- GaNa6F12 (R-3): r2SCAN magnetisation 0.14 T
- CaY3In4 (R-3m): r2SCAN volume 26.8 Å³ per atom
- ordered Cs0.5K0.5As (Amm2): r²SCAN+rVV10 nearest neighbours (As–As) 2.52 Å, nearest neighbours (K–As) 3.49 Å, nearest neighbours (Cs–As) 3.60 Å
- Y2RhPd (P4/mmm): r2SCAN plasma frequency 5.57 eV, rms Fermi velocity 7.06 ×10⁵ m/s, resistivity times mean free path 12.1 ×10⁻¹⁶ Ω m², lowest plasma frequency 4.82 eV, highest plasma frequency 5.90 eV, resistivity times mean free path along best axis 11.2 ×10⁻¹⁶ Ω m²
- SnPbCd2Cs4 (Amm2): r2SCAN field gradient Vzz (Cd) -23.7 ×10²¹ V/m², field gradient's asymmetry (Cd) 0.33, field gradient Vzz (Pb) 13.8 ×10²¹ V/m², field gradient's asymmetry (Pb) 0.95, field gradient Vzz (Sn) -4.96 ×10²¹ V/m², field gradient's asymmetry (Sn) 0.82
- Eu2SnS4 (Pbam): r²SCAN+rVV10 absorption of a small sphere in water (400 to 700 nm) 5.3 μm²/μm³, absorption of a small sphere in water (700 to 1350 nm) 6.7 μm²/μm³
- Ga2Pt2Sc (P21/m): r2SCAN states at the Fermi level per eV per atom of its element (Sc 3d) 0.51, states at the Fermi level per eV per atom of its element (Pt 5d) 0.16, states at the Fermi level per eV per atom of its element (Ga 4s) 0.038, states at the Fermi level per eV per atom of its element (Ga 4p) 0.26
- RbVBP2O9H (P21/c): r²SCAN+U nearest neighbours (H–O) 0.96 Å, nearest neighbours (B–O) 1.46 Å, nearest neighbours (P–O) 1.52 Å, nearest neighbours (V–O) 1.96 Å, nearest neighbours (Rb–O) 2.95 Å
- TlNa4F5 (C2/m): r2SCAN hole mass (along b) 0.85 m_e
- Ca3As2F (C2/c): r²SCAN shifted to the HSE06 gap refractive index at long wavelengths 2.59, electronic permittivity 6.69, refractive index at 589 nm 2.93, birefringence at long wavelengths 0.268, birefringence at 589 nm 0.566, onset of direct absorption at 1 per μm 1.63 eV
- LaErS3 (Pnma): r²SCAN shifted to the HSE06 gap refractive index at 589 nm (along a) 2.76, refractive index at 589 nm (along b) 2.75, refractive index at 589 nm (along c) 2.70
- Zn2AuPd (Fm-3m): r2SCAN states at Fermi level with spin-orbit coupling 0.30 per eV per atom
- C8H11Cl2N3O4 (P-1): r²SCAN+rVV10 mean Bader basin volume (C) 7.1 Å³, mean Bader basin volume (H) 5.1 Å³, mean Bader basin volume (O) 15.7 Å³, mean Bader basin volume (N) 15.0 Å³, mean Bader basin volume (Cl) 30.7 Å³
- TiHf2MgN4 (Imma): r2SCAN plasma frequency 5.09 eV, rms Fermi velocity 6.30 ×10⁵ m/s, resistivity times mean free path 12.6 ×10⁻¹⁶ Ω m², lowest plasma frequency 4.88 eV, highest plasma frequency 5.23 eV, resistivity times mean free path along best axis 12.0 ×10⁻¹⁶ Ω m²
- sodium chromium diphosphate (P21/c): HSE06 sizes of the largest moments within atomic spheres (Cr) 2.43 μB
- SnNi7P2 (I4/mmm): r2SCAN states at the Fermi level 0.58 per eV per atom